| crystal | space group | method | result |
|---|---|---|---|
| BaSr2NiO4 | C2/c | SOGGA11 | largest atomic spin magnetic moment 1.282 μB |
| L12 Pt3Ni | No. 221 | PBEsol | largest atomic spin magnetic moment 0.710 μB |
| LaMnSbO6 | No. 149 | PBEsol+SOC | largest atomic spin magnetic moment 2.690 μB; maximum on-site orbital magnetic moment (absolute value) 0.023 μB |
| Rb2MnCl4Br2 | No. 139 | BLYP | largest atomic spin magnetic moment 2.940 μB |